Simulation summary

r2SCAN molecular dynamics predicts that the recoil ejection of ZnCl from the surface of rearranged form of amorphous InGaZnO4 with OH, then modified (OH replaced by Cl: 6.9 per nm²) (kick along the outward normal to the group ZnCl as a whole with ligands that it shared with its neighbours, which has 3 Zn-O, 1 Zn-Cl and 2 Cl-Zn bonds to the surface and whose Zn lies 1.70 Å below the highest atom, 1.16 nm² cell at 0 K, one trajectory after a recoil of 13.2 eV) (remark: a learned potential made the glass) has a kinetic energy of the ZnCl along the normal (at 10.25 fs) of 12.15 eV, a kinetic energy of the ZnCl along the normal (at 21.63 fs) of 10.53 eV, a kinetic energy of the ZnCl along the normal (at 33.74 fs) of 9.24 eV, a kinetic energy of the ZnCl along the normal (at 46.46 fs) of 8.28 eV, a kinetic energy of the ZnCl along the normal (at 59.17 fs) of 7.27 eV and a kinetic energy of the ZnCl along the normal (at 71.74 fs) of 6.22 eV.

r2SCAN predicts that interstitial Li in amorphous HfAl₂O₅ (charge state +1, averaged over cells) (remark: a learned potential made the glass) has a Bader charge of Li (at the start of migration) of 0.90 e, a net spin moment (at the start of migration) of 0.0 μB, a distance from Li to its nearest atom (at the start of migration) of 1.86 Å and a strain energy of the glass (at the start of migration) of 0.39 eV.